CH$_{3}$CH$_{2}$OH* → CH$_{3}$CHOH* + H* on ethylbenzene-precovered Ru(0001) (1.3 molecules/nm²) (1.59 nm² cell, PhEt: ethylbenzene) was studied in harmonic transition-state theory on r²SCAN+rVV10//rev-vdW-DF2 (remark: the same calculation in rev-vdW-DF2 missed its lab check on clean surfaces' barriers), where its log10 k$_{fwd}$ (s⁻¹) at 200 °C equals 5.8, its log10 k$_{fwd}$ (s⁻¹) at 300 °C equals 7.0, its log10 k$_{fwd}$ (s⁻¹) at 400 °C equals 7.9 and its log10 of the reverse rate coefficient in s⁻¹ per surface site at 300 °C, for unit coverages of the reacting species equals 4.8.

*N$_{2}$H$_{4}$ + *O → *NH$_{2}$NH + *OH on Mo(110) was studied in harmonic transition-state theory on RPBE//rev-vdW-DF2 (remark: the barrier may be too low, as DFT didn't follow the whole path), where its lg(k$_{f}$/s⁻¹) at 200 °C, site-normalised, unit coverages equals 6.3, its lg(k$_{f}$/s⁻¹) at 300 °C, site-normalised, unit coverages equals 7.4, its lg(k$_{f}$/s⁻¹) at 400 °C, site-normalised, unit coverages equals 8.2 and its log10 of the reverse rate coefficient in s⁻¹ per surface site at 300 °C, for unit coverages of the reacting species equals 7.4.